Simulation summary

HSE03 predicts that AlInSi$_2$Te$_6$ (P312, No. 149) has a calculated smallest direct gap of 1.198 eV.